r²SCAN+rVV10 gives the reaction Si2H6(g) + H* → SiH3* + SiH4(g) (exchange with a surface group; the molecule's Si atom gives one of its own H atoms to the leaving group, and takes the surface's) at a surface Sn atom next to Ge on hydrogen-covered germanium (001) 2×1 surface (surface cell area 2.56 nm²) a d_Si-Sn (new bond, final state) of 2.58 Å and a d_Si-H (new bond, final state) of 1.49 Å.